Simulation summary

We ran rev-vdW-DF2 on isolated cesium adatom on an unsupported 2H-WS2 monolayer (remark: depends on the cell's size; not checked against measurements) and found that its binding energy of the free neutral atom to the sheet (positive if bound) is 1.59 eV.

We ran rev-vdW-DF2 on an adatom of I on free-standing monolayer 2H-WSe2 (remark: not checked against measurements) and found that its binding energy of the free neutral atom to the sheet (positive if bound) is 0.73 eV.

When an adatom of O on free-standing monolayer MoS2 (2H) under 2% biaxial compression is calculated with HSE06 (remark: not checked against measurements), the binding energy of the free neutral atom to the sheet (positive if bound) is 3.02 eV.

When isolated Au adatom on an unsupported hBN monolayer is calculated with r²SCAN+rVV10 (remark: not checked against measurements), the binding energy of the free neutral atom to the sheet (positive if bound) is 0.55 eV.